First-principles data

wurtzite AlN [P63mc], Mg on Al's site next to Zn on Al's site, charge 0, spin 1, about Cs symmetry, nucleus: Al with 4 N at 1.84 to 1.92 Å, 3.84 Å from the atom with the most spin, mean of 2 alike; HSE06 (remark: the isotropic part lacks core polarization); smallest-magnitude principal value of the ²⁷Al hyperfine tensor -11.1 MHz; aluminum-27 A-tensor principal value ranked second by magnitude -12.7 MHz; largest-magnitude principal component of A(²⁷Al) -12.9 MHz
theta-Al2O3 [C2/m], F on O's site next to F on O's site, charge -1, spin 1/2, on the O site with 3 Al at a mean 1.83 Å and the O site with 3 Al at a mean 1.79 Å, about C1 symmetry, nucleus: Al with 3 O at 1.79 to 1.85 Å and 1 Al at 2.46 Å, 2.46 Å from the atom with the most spin; HSE06 (remark: the isotropic part lacks core polarization); smallest-magnitude principal value of the ²⁷Al hyperfine tensor 241 MHz; aluminum-27 A-tensor principal value ranked second by magnitude 250 MHz; largest-magnitude principal component of A(²⁷Al) 306 MHz